DFT results

Q: What does AM05 give for the (110) surface of In2PAs (space group Pca21) (10.3 Å film)?
A: The ionization energy is 4.5 eV.

Q: What does HSE06 give for the (010) surface of BiMnSe3 (space group P21/m) (12.7 Å film)?
A: The density of states within about 0.2 eV of the Fermi level is 0.209 states/eV per atom, the spin polarisation near the Fermi level is 98.20 % and the largest spin moment on one atom is 3.874 μB.

Q: What does rev-vdW-DF2 give for orthorhombic AgAlO₂?
A: The calculated smallest direct gap is 1.001 eV.

Task: estimate the r2SCAN result for a (100) film of Au₂Cu₈Ge (thickness ≈ 13 Å, indices referred to the ordered cell, Hg substituted for the outermost Au).
Answer: work function 4.7 eV

Task: estimate the SevenNet-0 (machine-learned potential) result for Hg₄ZnCd₅S₆Te₄ (space group Cm).
Answer: shear modulus (Hill average) 10.80 GPa, Young's modulus (Hill average) 29.77 GPa, highest zone-centre vibration of the computed cell 261.7 cm⁻¹, energy of mixing from Hg2Cd3S3Te2 and Hg2Zn3S3Te2 in the R3m structure -6.741 meV/atom, Poisson's ratio (Hill average) 0.379 and longitudinal speed of sound in a polycrystal 3.044 km/s

Q: What does PET-MAD-S 1.6 (machine-learned potential) give for Mg2Y3In (space group P-3m1)?
A: The energy of formation is -0.3 eV/atom.

Task: estimate the LDA result for a (0001) film of CrCo₃ (t ≈ 8 Å, outermost Co atoms replaced with Ir).
Answer: work function 5.7 eV

Task: estimate the WC result for palladium substituting for platinum in Mo₅RuPtAl (space group Pmm2) (1/4 substitution) (remark: doubtful: it includes the strain energy of another functional's geometry).
Answer: substitution energy 0.7 eV